{"compound": "hexagonal silicon carbide", "space_group": "P6₃mc", "system": "N on Si's site at the C core of the basal 30° Shockley partial, 4H polytype, Burgers vector 1/3⟨1-100⟩, line along ⟨11-20⟩, glide plane (0001), core structure: glide set, with its core atoms paired along the line, one defect per 12.3 Å of line", "method": "r2SCAN", "remark": "this method missed its lab check in Si", "binding energy to the dislocation (positive = attractive) for a mid-gap Fermi level, charge state 0 at the core and +1 in the bulk [eV]": 1.78, "dislocation binding energy of the defect with charge +1, positive if attractive [eV]": 1.05, "dislocation binding energy of the defect with charge 0, positive if attractive [eV]": 1.80, "dislocation binding energy of the defect with charge -1, positive if attractive [eV]": 1.92}